Simulation summary

Calculations on a single oxygen vacancy flanked by 2 N that substitute for 2 O, near the interface of amorphous SiO2 on amorphous InGaZnO4 (6.4 Å into the a-InGaZnO4 from interface 1) with TASK (remark: one site in one model; shallow levels aren't counted; the defect moves or rebonds away from this site; a nearby site is lower; a lower state of another sort isn't counted; includes a wider rearrangement of the stack; a more oxidized form may be more stable) yield a stable charge with the Fermi level at the VBM of amorphous InGaZnO4 of 6 e and a stable charge with the Fermi level at the CBM of amorphous InGaZnO4 of 0.00 e.